1. Al7BN8 (space group Cm), Co_{Al}, ordered compound, not a random alloy, Wyckoff site 4b, 4 × N at d_avg = 1.90 Å: DFT (r2SCAN) Bader charge of the Co atom (defect charge +3) 1.25 e, Bader charge of the Co atom (defect charge +2) 1.30 e, Bader charge of the Co atom (defect charge 0) 1.31 e, Bader charge of the Co atom (defect charge -1) 1.06 e, Bader charge of the Co atom (defect charge -2) 0.58 e
2. Sc(Me-amd)3 adsorbed on Al/Sc-terminated Al3Sc(111) precovered with 15.3 Al per nm², 2.03 nm² cell, Me-amd: N,N'-dimethylacetamidinate: rev-vdW-DF2 (remark: this method missed its lab check on clean surfaces; the surface itself rearranges; the layer rearranges into a higher form than its reference, and a lower one may exist; it binds differently on the clean surface) change in adsorption energy from the clean surface (positive if weaker) -0.48 eV
3. Ir(111) (clean surface), ordered monolayer of the phosphonic acid C6H6F9O3P (R-PO(OH)2 → RPO3H* + ½ H2, R = 1H,1H,2H,2H-perfluorohexyl): BEEF-vdW on rev-vdW-DF2 geometries (remark: not checked against measurements; a thicker slab probably binds a little more strongly; a small difference, which magnifies errors) reaction energy per added molecule (on going from 2.24 to 2.62 per nm², negative if favourable) -2.2 eV, reaction energy per added molecule (on going from 2.62 to 3.14 per nm², negative if favourable) -1.4 eV
4. decomposition of HCOOH* to COOH* + H* over Rh(211) in the presence of coadsorbed cyclopentadienyl (Cp) at 1.7 nm⁻², A = 1.78 nm²: RPBE//rev-vdW-DF2 (remark: the barrier may be too high, as the path starts above the reactants' lowest state; the layer rearranges into a higher form than its reference, and a lower one may exist; the search may have missed a lower arrangement of the layer; the saddle is mainly another motion than the bond's breaking) activation barrier from the adsorbed reactant 0.73 eV, reverse activation barrier from the separately adsorbed products 1.51 eV
5. adsorbed Al(CH3)2ClI → adsorbed Al(CH3)2Cl + adsorbed I on θ-CuAl2(101) with Al/Cu termination: r2SCAN+rVV10//rev-vdW-DF2 (remark: this method puts whole depositions too far uphill) reaction energy (each species adsorbed separately) -0.63 eV
6. intermediate in the aqueous oxidation of the Si-C bond of Si(OH)2F-CH3 (a cluster model of a low-k organosilicate) by HO2⁻, 3 further explicit waters, etchant at 1 mol/L, multistep oxidation; at this point: adduct: ωB97M-V/SMD//B3LYP-D4 Si-C Wiberg bond order (bond to the leaving group) 0.75, intrinsic atomic orbital charge on the central Si 1.82 e, intrinsic atomic orbital charge on the leaving C -0.93 e
7. fluorinated monoclinic ZrO2(001), with 7.5 bridging F per nm², etch step HCl(g) → Cl (on 1 Zr) + H (on 1 O) (HCl splitting its H-Cl bond, starting over Zr and O), 1.07 nm² cell: HSE06-D3(BJ)//r2SCAN+rVV10 (remark: not checked against measurements) adsorption energy before reaction (negative if bound) -0.32 eV, reaction energy (from the separated reactants to the product) -1.32 eV
8. aqueous-phase process H3PO4 + Al(OH)2(NH2)(H2O) → NH3 + P(O)(OH)2(OAl(OH)2(H2O)), pure water as a continuum only, non-dissociated solutes at 1 mol/L: ωB97M-V/SMD//B3LYP-D4 (remark: checked against only a few measurements) Gibbs energy of reaction at 25 °C -12.4 kJ/mol, electronic energy of reaction -22.2 kJ/mol
9. CF2 adsorbed on the amorphous Ta2O5 surface carrying 4.7 OH per square nanometre, coverage 0.79 per nm², reacted: CHF2 (with H from the surface, on O): rev-vdW-DF2//r2SCAN+rVV10 (remark: not checked against measurements; one small patch, and a learned potential made the glass; the surface is metastable, as it has a lower form; other products may be lower) reactive adsorption energy from the gas (negative if exothermic) -3.26 eV
10. amorphous indium gallium zinc oxide with an atomic ratio of In:Ga:Zn = 5:1:6, O atom (bonded to 1 In, 1 Ga and 2 Zn; 3.75 Å from the defect) at interstitial H (charge -1; as a hydroxyl; nearest metals Zn at 2.3 Å, Zn at 2.4 Å, Zn at 2.5 Å, In at 2.5 Å and Zn at 2.8 Å): HSE06 on r2SCAN geometries (remark: such values missed their lab check; a learned potential made the glass; it may ionize in a larger cell; metals trap two of the electrons, and in HSE06 such forms are almost never as stable as charge +1) quadrupole coupling C_Q of ¹⁷O -1.72 MHz
11. β-Si3N4, Al_{Si}–Si_{N} pair, charge +1, spin 1/2, on the N site with 3 Si at a mean 1.73 Å, about C1 symmetry, nucleus: Si with 1 N at 1.92 Å, 2 Si at 2.21 Å and 1 Al at 2.49 Å, part of the defect and with the most spin: r2SCAN on HSE06 geometries (remark: this charge is never the stable one) net spin on the atom (in its Voronoi cell) 0.474 electrons
12. ZnEt2 adsorbed on bare anatase TiO2(001), coverage 0.78 per nm², reacted: split into ZnC2H5 (on O and Ti) and C2H5 (on Ti), 1 Zn-C bond opened: ωB97M-V//r2SCAN+rVV10 (remark: not checked against measurements; the real surface's reconstruction is left out; the surface is metastable, as it has a lower form; other products may be lower) reactive adsorption energy from the gas (negative if exothermic) -2.23 eV